rhombohedral Be4O7Se (space group R3) by LDA (remark: doubtful: it includes the strain energy of another functional's geometry) → formation energy -1.49 eV/atom
cubic PPtRu (space group F-43m) by r2SCAN+SOC → formation energy -0.52 eV/atom
monoclinic strontium metavanadate (space group C2/m) by r2SCAN+D3(BJ) → formation energy -2.80 eV/atom
GaAl2Se3 (space group C2/m) by rev-vdW-DF2 → formation energy -0.68 eV/atom
ZrSe2I2 (space group P-1) by rev-vdW-DF2 → formation energy -1.09 eV/atom
orthorhombic MoReS4 (space group Pmmn) by MACE-MPA-0 (machine-learned potential) (remark: doubtful: it includes the strain energy of another functional's geometry) → formation energy -0.63 eV/atom
tetragonal Hg3Se4Sn (space group I-42m) by rMS-RPBEl (remark: doubtful: it includes the strain energy of another functional's geometry) → formation energy -0.13 eV/atom
tetragonal Al2AuCuSe4 (space group I-4) by WC (remark: doubtful: it includes the strain energy of another functional's geometry) → formation energy -0.53 eV/atom
orthorhombic Mo4NbTi (space group Cmmm) by PBEsol → formation energy -0.15 eV/atom
trigonal La2Pt6Zn (space group P-3m1) by HSE06 (remark: doubtful: it includes the strain energy of another functional's geometry) → formation energy -1.04 eV/atom
rhombohedral Mn3PtS8 (space group R-3m), freestanding sheet, 1-layer slab by r²SCAN (remark: doubtful: it includes the strain energy of another functional's geometry) → formation energy -0.70 eV/atom
tetragonal Ga2NiRh3 (space group P4/mmm) by r2SCAN+rVV10 → formation energy -0.50 eV/atom
monoclinic Au2Ga4MnRe (space group C2/m) by r²SCAN (remark: doubtful: it includes the strain energy of another functional's geometry) → formation energy -0.09 eV/atom
tetragonal MgNbTi2 (space group P4/mmm) by r2SCAN+SOC → formation energy 0.09 eV/atom
HfZrPt12Ag2 (space group I4/mmm) by r²SCAN (remark: doubtful: it includes the strain energy of another functional's geometry) → formation energy -0.58 eV/atom
La4AuBr5 (space group C2/m) by r2SCAN+SOC (remark: doubtful: it includes the strain energy of another functional's geometry) → formation energy -1.84 eV/atom
Ti3Ru3Ir2PtSn3 (space group Imm2) by HSE06 → formation energy -0.77 eV/atom
monoclinic AlGaInN2P (space group C2) by r²SCAN → formation energy -0.47 eV/atom
monoclinic AsGaIn2P2 (space group Cm) by HSE06 → formation energy -0.38 eV/atom
tetragonal CuIn2Pd3 (space group P4/mmm) by r²SCAN → formation energy -0.44 eV/atom
tetragonal CaFeMnSi2 (space group I-4m2) by rev-vdW-DF2 → formation energy -0.45 eV/atom
monoclinic MoSe6V2 (space group C2/m) by LDA (remark: doubtful: it includes the strain energy of another functional's geometry) → formation energy -0.67 eV/atom
monoclinic Ca2Cu3O6Sr (space group C2/m) by PBEsol → formation energy -1.82 eV/atom
monoclinic Br4Cs2F2Ta (space group C2/m) by SevenNet-0 (machine-learned potential) → formation energy -2.03 eV/atom
Sn3Se4 (space group R-3m), sheet, 1 layer by vdW-DF-cx (remark: doubtful: it includes the strain energy of another functional's geometry) → formation energy -0.39 eV/atom
MgZn3S2Te2 (space group Pm) by PBEsol → formation energy -0.64 eV/atom
cubic Al4FeMn8V3 (space group Pm-3m) by vdW-DF-cx (remark: doubtful: it includes the strain energy of another functional's geometry) → formation energy -0.26 eV/atom
monoclinic Bi2CaO4 (space group C2/m) by r²SCAN → formation energy -1.88 eV/atom
rhombohedral FeGe2Y (space group R-3m) by HSE06 (remark: not the ground state; doubtful: it includes the strain energy of another functional's geometry) → formation energy -0.36 eV/atom
tetragonal AgMgSr (space group P4/nmm) by rev-vdW-DF2 (remark: doubtful: it includes the strain energy of another functional's geometry) → formation energy -0.26 eV/atom
Ba2AgPd3Zn4 (space group C222) by HSE06 → formation energy -0.49 eV/atom
orthorhombic Nb2Ru5Ta (space group Pbam) by BEEF-vdW (remark: doubtful: it includes the strain energy of another functional's geometry) → formation energy -0.29 eV/atom